Computed values

crystal  symmetry  functional  result
orthorhombic La5In2Bi2  Cmce, No. 64  r²SCAN+rVV10  per-atom electron population of the occupied In(5p) states 2.3; DOS-weighted average of E − E_F over occupied In 5p states -1.15 eV; per-atom electron population of the occupied Bi(6s) states 1.6; DOS-weighted average of E − E_F over occupied Bi 6s states -10.79 eV; per-atom electron population of the occupied Bi(6p) states 3.7; DOS-weighted average of E − E_F over occupied Bi 6p states -2.36 eV
hexagonal LaZrGe3  P63/mmc, No. 194  r2SCAN  per-atom electron population of the occupied La(5d) states 2.0; DOS-weighted average of E − E_F over occupied La 5d states -2.92 eV; per-atom electron population of the occupied La(4f) states 0.2; DOS-weighted average of E − E_F over occupied La 4f states -1.47 eV; per-atom electron population of the occupied Zr(4d) states 3.2; DOS-weighted average of E − E_F over occupied Zr 4d states -2.17 eV